compound  system  method  remark  reactive adsorption energy relative to the gas-phase molecule (negative = exothermic) [eV]
InMe3 adsorbed on amorphous SiO2 with 4.1 Si-CH3 per nm²  coverage 0.69 per nm², reacted: split into InC2H6 (on O) and CH3 (on Si), 1 In-C bond opened  r²SCAN+rVV10  not checked against measurements; one small patch, and a learned potential made the glass; other products may be lower  -1.66
Si2H6 on OH/H-terminated Si(100)-(2×1), one of each per dimer, with the OH groups all on one side of the dimer row  coverage 0.85 per nm², reacted: split into SiH3 (on Si) and SiOH4 (with OH from the surface, unbound), 1 Si-Si bond opened  r²SCAN+rVV10  not checked against measurements; other products may be lower  -0.88
SiF4 on fluorinated monoclinic HfO2(001) with F_br at 7.6 nm⁻²  coverage 0.95 per nm², reacted: split into SiF3 (on Hf and O) and F (on Hf), 1 Si-F bond opened  RPBE-D3//r²SCAN+rVV10  not checked against measurements; one of several forms of this termination; the surface is metastable, as it has a lower form; other products may be lower  -0.92
EtI adsorbed on bare θ-TaN(0001), ending in Ta  coverage 1.12 per nm², reacted: split into C2H4 (on Ta), I (on Ta) and H (on Ta), 1 C-H and 1 I-C bonds opened  vdW-DF2  the same calculation in r2SCAN+rVV10 missed its lab check; the surface is metastable, as it has a lower form; other products may be lower  -4.06
ZnEt2 adsorbed on Ge(100)-(2×1), with one OH and one H on each dimer, and every OH on the same side of the row  coverage 0.78 per nm², reacted: split into ZnC2H6O (with OH from the surface, on O) and C2H5 (on Ge), 1 Zn-C bond opened  r²SCAN+rVV10  not checked against measurements; other products may be lower  -1.57
atomic N adsorbed on hydroxylated α-Al2O3(0001), with 15.3 bridging OH per nm²  coverage 0.73 per nm², reacted: NH (with H from the surface, on O)  ωB97M-V//r²SCAN+rVV10  not checked against measurements; other products may be lower  -1.85
Pt(MeCp)Me3 adsorbed on bare Si0.5Ge0.5(100), with buckled dimers (p(2×2))  coverage 0.82 per nm², reacted: split into PtC8H13 (on Ge and Si) and CH3 (on Si), 4 Pt-C bonds opened  RPBE-D3//r²SCAN+rVV10  the same calculation in r2SCAN+rVV10 missed its lab check; one random arrangement of the alloy; other products may be lower  -2.54
ZnEt2 adsorbed on bare rutile TiO2(110)  coverage 0.87 per nm², reacted: split into ZnC2H5 (on O) and C2H5 (on Ti), 1 Zn-C bond opened  rev-vdW-DF2//r²SCAN+rVV10  not checked against measurements; depends on the slab's thickness; other products may be lower  -1.07
ClF3 on TiN(111) with the next N layer replaced by a full layer of O  coverage 1.08 per nm², reacted: split into FCl (unbound) and 2 × F (on Ti), 2 Cl-F bonds opened  r²SCAN+rVV10  not checked against measurements; an idealized termination; other products may be lower  -6.96